Relaxed structures from a DFT study of an Al vacancy near the interface of Al2O3 on Al0.25Ga0.75N(0001)

They can include metastable forms and reference structures, such as a clean host or a free molecule. Learned potentials proposed many of the starting structures, and made any amorphous part.

A periodic cell (Al70Ga56H4N75O79, charge +4, net moment 1 μB), relaxed in r2SCAN:
284
Lattice="11.4785 0 0 -0.4415 11.47 0 -0.3357 -0.4538 23.5157" pbc="T T T"
N 2.528 4.028 0.018
N 0.778 10.097 0.046
N 0.337 1.678 0.118
Ga 2.183 2.198 0.075
N 8.721 2.402 0.132
N 10.938 4.802 0.083
N 7.84 5.5 0.056
N 4.712 6.292 0.189
N 6.925 8.593 0.171
N 3.95 9.33 0.191
N 6.542 0.156 0.255
N 1.731 7.084 0.259
N 10.04 7.847 0.309
Ga 2.569 10.597 0.287
N 9.115 10.927 0.312
Al 5.216 1.472 0.677
Ga 10.453 3.033 0.703
Ga 7.343 3.728 0.651
Ga 4.323 4.459 0.694
Ga 1.204 5.248 0.737
Ga 6.545 6.764 0.749
Al 8.272 0.726 0.844
Ga 9.561 6.001 0.774
Al 3.486 7.567 0.789
Ga 0.343 8.337 0.802
Al 5.675 9.848 0.798
Ga 10.935 11.344 0.76
Ga 8.665 9.092 0.86
N 5.264 1.438 2.562
N 8.219 0.684 2.735
N 10.514 2.976 2.675
N 7.382 3.745 2.66
N 4.306 4.481 2.676
N 1.229 5.313 2.721
N 9.611 5.999 2.74
N 6.525 6.803 2.715
N 3.389 7.556 2.699
N 5.655 9.895 2.707
N 10.938 11.378 2.723
N 0.386 8.313 2.76
N 8.731 9.086 2.789
N 3.039 1.065 2.91
N 2.374 1.983 2.916
Al 6.451 0.211 3.323
Ga 8.668 2.488 3.341
Ga 5.625 3.162 3.295
Ga 7.827 5.493 3.35
Ga 4.795 6.248 3.336
Ga 2.609 4.23 3.434
Ga 10.937 4.752 3.388
Al 1.668 7.065 3.374
Ga 10.017 7.76 3.38
Ga 6.985 8.56 3.397
Ga 9.057 10.879 3.394
Ga 0.06 1.635 3.487
Ga 4.124 9.118 3.457
Ga 0.439 10.006 3.541
N 6.506 0.181 5.221
N 0.282 1.724 5.348
N 8.771 2.479 5.292
N 5.631 3.218 5.253
N 2.525 3.979 5.301
N 10.914 4.707 5.333
N 7.798 5.55 5.295
N 4.778 6.309 5.283
N 1.649 7.031 5.258
N 10.023 7.84 5.318
N 6.973 8.57 5.337
N 3.82 9.38 5.282
N 9.165 10.841 5.332
N 0.797 10.121 5.358
N 3.38 0.895 5.596
Ga 8.268 0.691 5.94
Ga 5.211 1.45 5.921
Ga 7.4 3.742 5.923
Ga 4.334 4.498 5.924
Ga 9.58 6.023 5.939
Al 6.521 6.807 5.915
Al 8.72 9.084 5.948
Ga 11.345 -0.079 6.046
Ga 2.049 2.231 6.026
Al 10.458 2.986 5.992
Ga 1.185 5.263 5.993
Ga 3.406 7.539 5.952
Ga 0.32 8.276 5.991
Ga 5.649 9.892 5.95
Al 2.523 10.572 5.982
N 4.255 4.496 7.835
N 6.521 6.808 7.787
N 8.743 9.101 7.825
N 8.272 0.706 7.88
N 5.152 1.449 7.863
N 10.479 2.908 7.872
N 7.426 3.7 7.861
N 1.238 5.231 7.933
N 9.606 6.014 7.863
N 3.42 7.621 7.869
N 0.333 8.313 7.901
N 5.57 9.875 7.865
N 2.545 10.585 7.851
N -0.073 -0.049 7.952
N 2.028 2.244 7.96
Ga 4.756 6.3 8.44
Ga 6.493 0.194 8.53
Ga 3.383 0.922 8.537
Al 8.729 2.449 8.49
Ga 5.622 3.242 8.468
Al 2.562 3.984 8.522
Ga 10.888 4.726 8.542
Ga 7.826 5.523 8.485
Ga 1.668 7.053 8.548
Ga 10.035 7.791 8.539
Ga 6.954 8.612 8.461
Al 3.851 9.369 8.506
Ga 9.167 10.882 8.54
Al 0.303 1.697 8.597
Ga 0.786 10.087 8.59
N 4.758 6.282 10.34
N 8.766 2.465 10.361
N 5.597 3.274 10.384
N 2.646 3.987 10.409
N 7.804 5.537 10.419
N 6.93 8.696 10.378
N 3.845 9.413 10.381
N 6.448 0.207 10.47
N 3.356 0.894 10.486
N 0.29 1.686 10.516
N 10.868 4.7 10.491
N 1.683 7.033 10.495
N 10.05 7.763 10.465
N 0.836 10.048 10.525
N 9.199 10.888 10.466
Ga 7.4 3.719 10.94
Ga 1.226 5.204 10.921
Al 4.378 4.567 11.009
Ga 6.495 6.861 10.978
Ga 3.486 7.597 11.002
Ga 8.734 9.11 11.026
Al 5.591 9.906 11.002
Ga 8.263 0.687 11.096
Ga 5.113 1.519 11.051
Ga 2.074 2.233 11.094
Al 10.445 2.934 11.074
Al 2.544 10.603 11.133
Ga -0.077 -0.176 11.22
Ga 9.529 6.012 11.193
Ga 0.326 8.258 11.174
H 8.277 0.672 12.627
O 1.164 5 12.74
O 6.598 7.342 12.733
O 5.343 9.901 12.732
O 7.342 3.371 12.762
O 4.755 4.777 12.752
O 3.867 7.467 12.792
O 9.066 8.966 12.835
O 4.728 2.039 12.853
O 10.404 2.987 12.887
O 2.592 10.803 12.916
O 1.861 2.43 13
O 8.998 6.108 13.009
O -0.249 10.741 13.007
O 0.229 7.884 13.057
Al 5.695 3.4 13.631
Al 8.155 7.65 13.569
Al 0.509 3.573 13.686
Al 5.319 8.285 13.7
Al 8.764 2.857 13.768
Al 3.985 6.022 13.822
Al 0.836 6.386 13.799
Al 4.176 10.735 13.823
Al 3.313 2.184 13.994
Al 10.574 9.203 13.96
Al 1.147 11.172 14.2
O 8.696 1.286 14.631
O -0.364 5.368 14.615
O 2.4 6.176 14.676
O 5.547 0.401 14.808
O 4.135 3.572 14.833
Al 9.332 5.703 14.788
O 6.961 8.563 14.762
O 4.227 9.3 14.845
O 5.097 6.773 14.935
O 3.094 0.712 15.01
O 9.597 7.598 14.987
O 0.444 0.808 15.084
O 6.684 2.918 15.09
O 9.038 3.955 15.075
O 0.766 9.655 15.119
O 9.483 10.193 15.134
Al 10.169 0.448 15.274
Al 7.044 1.091 15.429
O 0.857 3.368 15.418
O 7.532 5.857 15.525
Al 7.997 9.556 15.843
Al 6.514 7.236 16.009
Al 7.501 4.144 16.178
Al 4.509 0.761 16.333
Al -0.124 4.752 16.34
Al 2.342 6.349 16.437
O 7.27 11.027 16.409
Al 4.031 9.02 16.521
Al 0.549 1.947 16.554
Al 4.349 3.878 16.569
O 10.316 1.282 16.806
O 9.744 5.702 16.846
O 2.522 8.095 16.775
Al 1.002 9.119 16.761
O 0.733 6.14 16.922
Al 9.647 7.484 16.88
O 6.132 1.347 17.035
O 7.994 8.188 16.995
O 3.808 2.286 17.116
O 5.923 4.437 17.216
O 5.313 7.966 17.221
O 3.248 5.104 17.319
O 10.824 8.771 17.29
O 3.947 10.65 17.277
O -0.205 3.426 17.57
O 8.474 3.709 17.679
Al 7.154 0.305 17.921
O 1.522 1.385 18.039
Al 9.586 2.386 17.955
O 1.593 9.83 18.357
Al 9.068 5.258 18.549
O 8.467 1.112 18.669
Al 3.25 2.243 18.774
O 9.73 7.145 18.892
Al 5.09 7.577 18.923
Al 10.257 9.188 18.941
Al 5.892 4.542 19.019
Al 1.5 -0.074 19.069
Al 4.105 10.562 19.14
O 5.905 10.696 19.063
Al 2.936 5.264 19.207
O 8.69 10.028 19.232
O -0.631 10.91 19.178
Al 0.252 3.345 19.33
O 2.116 3.604 19.343
O 4.666 5.923 19.306
O 3.762 8.719 19.339
O 1.686 6.583 19.356
Al 9.84 0.382 19.543
O 3.432 0.534 19.454
O 10.537 2.055 19.486
O 4.781 3.193 19.536
O 10.623 4.84 19.541
Al 1.947 8.377 19.487
O 7.517 5.135 19.57
Al -0.174 6.581 19.67
Al 7.107 9.599 19.694
O 6.511 8.001 19.801
O 0.125 8.454 19.939
O 1.596 -0.323 21.004
O 6.7 1.951 21.215
O 0.501 3.483 21.23
O 3.035 5.132 21.157
O 4.034 10.537 21.157
O 9.317 0.531 21.296
O 2.038 8.625 21.344
Al 3.249 0.378 21.354
O 3.371 2.204 21.427
Al 5.241 2.855 21.38
O 5.796 4.665 21.428
Al 2.232 3.619 21.517
O 8.909 3.763 21.464
Al 7.584 5.046 21.472
O 10.857 6.307 21.461
Al 0.428 9.519 21.509
O 7.224 9.677 21.482
Al 10.566 4.479 21.637
O 8.033 6.833 21.602
O 4.861 7.543 21.606
O 10.026 9.202 21.63
Al 8.327 2.03 21.727
Al 6.65 7.985 21.72
Al 3.717 8.895 21.739
Al 4.492 5.811 21.822
Al 9.639 7.455 21.983
Al 8.734 10.394 21.991
H -0.196 1.158 22.626
H 6.251 -0.327 22.745
H 1.355 6.651 22.752
N 3.188 0.43 23.433
N 5.238 2.733 23.505

A periodic cell (Al70Ga56H4N75O79, charge +3), relaxed in r2SCAN:
284
Lattice="11.4785 0 0 -0.4415 11.47 0 -0.3357 -0.4538 23.5157" pbc="T T T"
N 2.5 4.04 0.044
N 0.298 1.699 0.136
N 10.912 4.814 0.088
N 7.815 5.494 0.083
N 0.81 10.136 0.103
Ga 2.145 2.209 0.164
N 8.687 2.407 0.155
N 5.534 3.151 0.154
N 4.683 6.306 0.215
N 6.904 8.603 0.192
N 1.716 7.109 0.269
N 10.032 7.86 0.333
N 3.916 9.371 0.287
N 9.085 10.942 0.337
N 6.475 0.188 0.378
Ga 10.422 3.047 0.707
Ga 7.308 3.721 0.688
Ga 4.295 4.479 0.729
Ga 1.177 5.286 0.732
Al 5.087 1.45 0.769
Ga 9.541 6.019 0.795
Ga 6.523 6.77 0.771
Al 3.466 7.6 0.839
Ga 0.34 8.384 0.841
Ga 2.564 10.685 0.782
Ga 10.923 11.348 0.779
Al 8.243 0.732 0.88
Ga 8.649 9.099 0.885
Al 5.655 9.836 0.87
N 10.478 3.005 2.678
N 7.313 3.696 2.7
N 4.276 4.494 2.704
N 1.194 5.359 2.714
N 6.518 6.788 2.729
N 3.385 7.601 2.733
N 10.942 11.398 2.73
N 8.185 0.686 2.766
N 4.937 1.23 2.823
N 9.592 6.027 2.758
N 0.416 8.403 2.788
N 8.724 9.088 2.804
N 5.684 9.857 2.755
N 2.695 10.898 2.86
Ga 5.541 3.163 3.348
Al 6.476 0.109 3.392
N 3.511 0.821 3.389
Ga 8.642 2.478 3.369
Ga 10.915 4.78 3.39
Ga 7.808 5.488 3.361
Ga 4.766 6.331 3.354
Al 1.665 7.128 3.373
Ga 10.074 7.827 3.382
Ga 6.968 8.551 3.416
Ga 3.925 9.379 3.386
Ga 0.832 10.207 3.43
Ga 9.101 10.864 3.399
Ga -0.007 1.635 3.472
Ga 2.584 4.34 3.45
N 3.486 0.814 5
N 6.553 0.138 5.258
N 0.309 1.713 5.311
N 8.793 2.464 5.307
N 5.64 3.195 5.274
N 2.54 3.969 5.278
N 10.925 4.701 5.33
N 7.811 5.528 5.305
N 4.797 6.292 5.297
N 1.667 7.021 5.258
N 10.046 7.834 5.323
N 3.869 9.345 5.307
N 0.838 10.127 5.342
N 9.187 10.83 5.336
N 7.006 8.539 5.355
Ga 5.221 1.398 5.865
Ga 2.13 2.156 5.851
Ga 7.421 3.726 5.929
Ga 4.35 4.497 5.919
Ga 9.597 6.028 5.931
Al 6.538 6.79 5.921
Ga 3.433 7.551 5.934
Ga 0.349 8.314 5.948
Al 8.743 9.07 5.945
Ga 5.658 9.832 5.949
Al 2.58 10.574 5.888
Ga 8.304 0.666 5.952
Al 10.491 2.978 5.983
Ga 1.191 5.265 5.986
Ga 10.949 11.348 6.002
N 5.156 1.427 7.801
N 2.081 2.203 7.826
N 4.274 4.485 7.825
N 6.539 6.793 7.794
N 8.765 9.091 7.826
N 2.584 10.61 7.776
N -0.051 -0.061 7.921
N 8.296 0.696 7.887
N 10.506 2.898 7.86
N 7.446 3.684 7.864
N 1.256 5.214 7.921
N 9.623 6.005 7.859
N 3.437 7.61 7.865
N 0.36 8.309 7.879
N 5.598 9.857 7.87
Ga 5.635 3.216 8.437
Ga 4.768 6.294 8.43
Ga 6.506 0.18 8.502
Ga 3.406 0.911 8.503
Al 0.346 1.681 8.535
Al 8.755 2.436 8.482
Al 2.578 3.951 8.466
Ga 10.906 4.717 8.528
Ga 7.845 5.513 8.481
Ga 1.687 7.046 8.525
Ga 10.066 7.787 8.522
Ga 6.978 8.6 8.459
Al 3.865 9.369 8.47
Ga 0.826 10.086 8.541
Ga 9.198 10.871 8.526
N 4.772 6.271 10.333
N 6.461 0.201 10.45
N 8.785 2.455 10.353
N 5.61 3.259 10.36
N 2.655 3.964 10.367
N 7.819 5.526 10.417
N 6.948 8.686 10.379
N 3.856 9.409 10.357
N 3.371 0.887 10.457
N 0.317 1.68 10.471
N 10.883 4.691 10.479
N 1.699 7.021 10.479
N 10.07 7.754 10.455
N 0.86 10.041 10.492
N 9.221 10.879 10.455
Ga 7.413 3.706 10.922
Ga 1.245 5.191 10.896
Ga 5.128 1.507 11.031
Al 4.388 4.551 10.981
Ga 6.509 6.851 10.972
Ga 3.501 7.593 10.98
Ga 8.754 9.101 11.015
Al 5.602 9.899 10.984
Ga 8.279 0.675 11.078
Ga 2.09 2.222 11.072
Al 10.468 2.922 11.05
Al 2.561 10.596 11.113
Ga -0.051 -0.187 11.189
Ga 9.546 6.005 11.183
Ga 0.347 8.252 11.153
H 8.286 0.662 12.61
O 7.346 3.361 12.748
O 4.754 4.764 12.733
O 1.178 4.992 12.721
O 6.606 7.332 12.73
O 5.348 9.896 12.718
O 4.734 2.029 12.836
O 3.879 7.469 12.776
O 9.078 8.959 12.829
O 10.416 2.975 12.87
O 2.604 10.799 12.9
O 1.868 2.423 12.981
O 9.011 6.105 13.003
O 0.244 7.88 13.044
O -0.232 10.737 12.987
Al 5.698 3.392 13.616
Al 8.164 7.645 13.562
Al 0.516 3.572 13.674
Al 5.328 8.282 13.693
Al 8.773 2.853 13.751
Al 3.995 6.021 13.802
Al 0.847 6.379 13.783
Al 4.184 10.729 13.813
Al 3.319 2.174 13.976
Al 10.584 9.198 13.952
Al 1.149 11.168 14.191
O 8.696 1.284 14.622
O -0.355 5.355 14.596
O 2.412 6.169 14.658
O 5.548 0.402 14.8
O 4.136 3.56 14.821
Al 9.342 5.702 14.786
O 6.969 8.561 14.754
O 4.245 9.302 14.849
O 5.103 6.767 14.923
O 3.094 0.707 14.998
O 9.61 7.597 14.985
O 0.445 0.803 15.079
O 6.685 2.919 15.08
O 9.039 3.952 15.06
O 0.758 9.654 15.117
O 9.483 10.195 15.123
Al 10.169 0.449 15.268
Al 7.046 1.092 15.423
O 0.861 3.362 15.41
O 7.537 5.859 15.518
Al 8.002 9.553 15.839
Al 6.515 7.236 16.005
Al 7.502 4.146 16.165
Al 4.51 0.761 16.328
Al -0.115 4.755 16.333
Al 2.351 6.361 16.419
O 7.269 11.022 16.407
Al 4.033 9.032 16.533
Al 0.549 1.946 16.552
Al 4.339 3.878 16.558
O 2.521 8.107 16.746
O 10.311 1.297 16.793
O 9.75 5.698 16.836
Al 0.996 9.119 16.766
O 0.738 6.156 16.887
Al 9.651 7.482 16.889
O 6.135 1.349 17.027
O 7.995 8.184 16.986
O 3.804 2.284 17.107
O 5.916 4.445 17.196
O 5.316 7.963 17.218
O 3.242 5.107 17.31
O 10.816 8.779 17.301
O 3.942 10.666 17.282
O -0.199 3.432 17.568
O 8.468 3.717 17.675
Al 7.145 0.299 17.919
O 1.525 1.377 18.033
Al 9.582 2.391 17.952
O 1.57 9.829 18.365
Al 9.06 5.265 18.555
O 8.461 1.113 18.663
Al 3.216 2.231 18.757
O 9.718 7.133 18.883
Al 5.068 7.598 18.93
Al 5.877 4.564 18.994
Al 10.265 9.214 18.958
Al 1.494 -0.075 19.09
O 5.892 10.709 19.079
Al 2.919 5.267 19.212
Al 4.084 10.564 19.167
O -0.648 10.938 19.166
Al 0.242 3.361 19.337
O 2.104 3.603 19.332
O 4.651 5.935 19.303
O 3.737 8.736 19.28
O 8.68 10.026 19.26
O 1.665 6.587 19.358
O 3.414 0.54 19.481
O 10.527 2.067 19.486
O 4.774 3.207 19.51
O 10.609 4.845 19.546
Al 1.936 8.386 19.523
Al 9.824 0.395 19.561
O 7.493 5.136 19.58
Al -0.195 6.598 19.694
Al 7.091 9.614 19.727
O 6.48 8.019 19.826
O 0.106 8.463 19.969
O 1.574 -0.314 21.018
O 0.491 3.501 21.235
O 3.021 5.125 21.161
O 4.001 10.536 21.198
O 9.286 0.546 21.307
O 6.657 1.961 21.258
Al 5.197 2.865 21.321
Al 3.216 0.373 21.428
O 3.387 2.22 21.448
O 2.033 8.612 21.361
O 8.88 3.765 21.474
O 5.754 4.662 21.469
Al 7.551 5.052 21.498
O 10.816 6.311 21.47
O 7.208 9.692 21.51
Al 2.219 3.618 21.559
Al 10.541 4.484 21.647
O 8.002 6.845 21.625
O 4.807 7.58 21.636
Al 0.461 9.536 21.615
Al 6.609 8.005 21.749
O 10.025 9.22 21.674
Al 8.291 2.037 21.757
Al 4.455 5.838 21.852
Al 3.656 8.942 21.908
Al 9.617 7.472 22.011
Al 8.723 10.406 22.018
H -0.195 1.185 22.637
H 1.353 6.697 22.762
H 6.141 -0.244 22.863
N 3.127 0.442 23.493

A periodic cell (Al70Ga56H4N75O79, charge +2, net moment 1 μB), relaxed in r2SCAN:
284
Lattice="11.4785 0 0 -0.4415 11.47 0 -0.3357 -0.4538 23.5157" pbc="T T T"
N 5.558 3.165 0.045
N 0.81 10.115 0.049
N 8.717 2.4 0.143
N 2.519 4.009 0.051
N 10.934 4.805 0.091
N 7.836 5.488 0.071
N 0.344 1.69 0.153
Ga 2.209 2.163 0.205
N 4.703 6.29 0.202
N 6.93 8.585 0.171
N 3.958 9.331 0.216
N 6.537 0.154 0.278
N 1.734 7.091 0.262
N 10.05 7.851 0.323
N 9.116 10.93 0.323
Al 5.161 1.428 0.616
Ga 10.453 3.034 0.717
Ga 7.329 3.715 0.669
Ga 4.311 4.463 0.72
Ga 1.2 5.268 0.747
Ga 2.59 10.628 0.656
Ga 9.56 6.012 0.797
Ga 6.539 6.761 0.764
Al 3.487 7.588 0.823
Ga 0.359 8.376 0.834
Al 5.676 9.824 0.833
Ga 10.952 11.34 0.778
Al 8.273 0.72 0.861
Ga 8.668 9.091 0.879
N 4.968 1.201 2.588
N 2.74 10.908 2.641
N 8.184 0.686 2.746
N 10.483 3.006 2.684
N 7.301 3.691 2.677
N 4.271 4.481 2.692
N 1.203 5.359 2.723
N 6.518 6.79 2.719
N 3.392 7.615 2.718
N 5.69 9.858 2.722
N 10.957 11.412 2.728
N 3.539 0.851 2.809
N 9.595 6.032 2.757
N 0.43 8.423 2.778
N 8.728 9.093 2.797
Ga 5.523 3.133 3.329
Al 6.456 0.119 3.358
Ga 8.637 2.48 3.362
Ga 10.917 4.784 3.4
Ga 7.803 5.486 3.357
Ga 4.762 6.333 3.35
Al 1.672 7.141 3.371
Ga 10.084 7.84 3.381
Ga 6.965 8.56 3.409
Ga 3.919 9.418 3.366
Ga 0.881 10.247 3.416
Ga 9.107 10.872 3.397
Ga 0.005 1.644 3.503
Ga 2.585 4.326 3.478
N 6.499 0.18 5.234
N 0.276 1.741 5.343
N 8.766 2.482 5.301
N 5.611 3.195 5.259
N 2.51 3.997 5.309
N 10.908 4.72 5.339
N 7.791 5.54 5.299
N 4.776 6.312 5.294
N 1.651 7.047 5.256
N 10.031 7.852 5.32
N 6.981 8.562 5.349
N 3.825 9.399 5.293
N 0.831 10.153 5.335
N 9.164 10.851 5.334
N 3.374 0.897 5.469
Ga 8.257 0.683 5.939
Ga 5.115 1.409 5.925
Ga 7.382 3.731 5.92
Ga 4.326 4.503 5.921
Ga 9.579 6.045 5.927
Al 6.517 6.808 5.914
Ga 3.416 7.594 5.924
Ga 0.341 8.348 5.94
Al 8.723 9.091 5.938
Ga 5.62 9.872 5.936
Ga 11.38 -0.097 6.004
Ga 2.113 2.167 5.966
Al 10.465 2.993 5.991
Ga 1.18 5.289 5.993
Al 2.552 10.662 5.975
N 4.257 4.496 7.835
N 6.521 6.809 7.79
N 8.745 9.106 7.822
N -0.068 -0.044 7.933
N 8.277 0.709 7.883
N 5.171 1.453 7.884
N 2.024 2.255 7.945
N 10.476 2.917 7.872
N 7.424 3.704 7.861
N 1.236 5.241 7.935
N 9.604 6.021 7.858
N 3.425 7.624 7.864
N 0.336 8.325 7.879
N 5.576 9.877 7.869
N 2.55 10.581 7.87
Ga 4.749 6.304 8.426
Ga 6.955 8.62 8.449
Ga 6.493 0.197 8.524
Ga 3.383 0.927 8.493
Al 8.729 2.452 8.479
Ga 5.621 3.233 8.462
Al 2.556 3.977 8.501
Ga 10.889 4.733 8.528
Ga 7.827 5.527 8.473
Ga 1.67 7.07 8.523
Ga 10.048 7.801 8.514
Al 3.848 9.376 8.497
Ga 9.181 10.89 8.519
Al 0.316 1.702 8.567
Ga 0.801 10.095 8.568
N 4.76 6.285 10.336
N 8.767 2.471 10.355
N 5.599 3.28 10.388
N 2.647 3.992 10.401
N 7.806 5.54 10.414
N 6.935 8.697 10.375
N 3.853 9.414 10.384
N 6.458 0.206 10.478
N 3.358 0.898 10.476
N 0.29 1.688 10.505
N 10.868 4.704 10.485
N 1.685 7.038 10.486
N 10.056 7.766 10.453
N 0.837 10.051 10.521
N 9.205 10.89 10.455
Ga 7.4 3.722 10.93
Ga 1.229 5.209 10.902
Ga 5.113 1.517 11.03
Al 4.378 4.569 10.996
Ga 6.497 6.865 10.964
Ga 3.488 7.601 10.989
Ga 8.741 9.112 11.008
Al 5.595 9.906 10.997
Ga 8.271 0.689 11.083
Ga 2.078 2.233 11.068
Al 10.448 2.936 11.056
Al 2.548 10.609 11.116
Ga -0.071 -0.174 11.202
Ga 9.532 6.017 11.176
Ga 0.331 8.264 11.157
H 8.315 0.7 12.616
O 4.748 4.773 12.748
O 1.158 4.998 12.728
O 6.596 7.337 12.728
O 5.348 9.896 12.734
O 4.735 2.033 12.85
O 7.344 3.376 12.759
O 3.865 7.469 12.787
O 9.066 8.967 12.827
O 10.407 2.984 12.878
O 2.594 10.799 12.912
O 1.865 2.428 12.99
O 9.001 6.111 13.002
O -0.251 10.745 13.002
O 0.229 7.885 13.051
Al 5.694 3.397 13.621
Al 8.155 7.65 13.555
Al 0.516 3.565 13.67
Al 5.318 8.281 13.694
Al 8.767 2.853 13.753
Al 3.983 6.022 13.811
Al 0.833 6.384 13.787
Al 4.177 10.727 13.82
Al 10.574 9.205 13.947
Al 3.319 2.176 13.98
Al 1.146 11.17 14.19
O 8.694 1.287 14.633
O -0.367 5.372 14.609
O 2.398 6.169 14.664
O 5.545 0.397 14.808
O 4.133 3.563 14.831
Al 9.33 5.705 14.781
O 6.963 8.558 14.756
O 5.097 6.766 14.927
O 4.234 9.298 14.853
O 3.092 0.712 15.006
O 9.593 7.599 14.986
O 0.444 0.807 15.079
O 6.679 2.916 15.086
O 9.035 3.953 15.063
O 0.759 9.657 15.116
O 9.48 10.194 15.127
Al 10.169 0.448 15.267
Al 7.042 1.09 15.427
O 0.849 3.366 15.408
O 7.53 5.853 15.52
Al 7.999 9.548 15.839
Al 6.511 7.232 16.003
Al 7.501 4.141 16.17
Al 4.508 0.758 16.334
Al -0.127 4.75 16.332
Al 2.341 6.348 16.426
O 7.268 11.018 16.405
Al 4.029 9.02 16.535
Al 0.549 1.944 16.551
Al 4.346 3.874 16.565
O 2.514 8.095 16.746
O 10.312 1.286 16.795
O 9.741 5.697 16.838
Al 0.995 9.116 16.759
O 0.734 6.136 16.91
Al 9.644 7.479 16.886
O 6.137 1.344 17.033
O 7.99 8.182 16.989
O 3.811 2.282 17.117
O 5.923 4.437 17.208
O 5.316 7.954 17.215
O 3.251 5.106 17.307
O 10.818 8.769 17.291
O 3.948 10.656 17.278
O -0.207 3.424 17.564
O 8.473 3.708 17.674
Al 7.154 0.295 17.919
O 1.522 1.371 18.024
Al 9.589 2.386 17.952
O 1.578 9.822 18.349
Al 9.068 5.258 18.553
O 8.467 1.11 18.661
Al 3.244 2.235 18.777
O 9.724 7.133 18.882
Al 5.08 7.58 18.926
Al 5.89 4.549 19.01
Al 10.267 9.198 18.952
Al 1.498 -0.082 19.071
O 5.904 10.695 19.066
O -0.643 10.924 19.146
Al 2.928 5.254 19.213
O 8.685 10.022 19.232
Al 4.096 10.553 19.16
Al 0.254 3.354 19.331
O 2.11 3.601 19.306
O 4.659 5.92 19.299
O 3.747 8.718 19.264
O 1.68 6.575 19.355
Al 9.835 0.384 19.548
O 3.424 0.53 19.457
O 10.537 2.059 19.484
O 4.79 3.195 19.518
O 10.621 4.84 19.533
Al 1.946 8.375 19.501
O 7.512 5.129 19.574
Al -0.181 6.586 19.681
Al 7.104 9.599 19.707
O 6.504 8.002 19.803
O 0.12 8.451 19.947
O 1.58 -0.333 20.98
O 4.017 10.515 21.144
O 6.689 1.961 21.233
O 0.508 3.498 21.226
O 3.034 5.104 21.162
O 9.302 0.53 21.295
O 2.048 8.602 21.334
Al 3.222 0.358 21.391
O 3.388 2.212 21.408
Al 5.22 2.857 21.357
O 5.782 4.663 21.443
O 8.906 3.76 21.468
Al 7.575 5.043 21.492
O 10.839 6.302 21.461
O 7.225 9.676 21.489
Al 2.231 3.599 21.581
O 8.027 6.831 21.609
O 4.837 7.552 21.596
O 10.026 9.201 21.635
Al 0.467 9.52 21.582
Al 8.32 2.03 21.745
Al 10.564 4.478 21.656
Al 6.634 7.985 21.732
Al 4.474 5.82 21.84
Al 3.685 8.914 21.85
Al 9.636 7.46 22.003
Al 8.74 10.391 22.007
H -0.128 1.187 22.651
H 6.256 -0.331 22.768
H 1.363 6.673 22.756
N 3.175 0.401 23.383
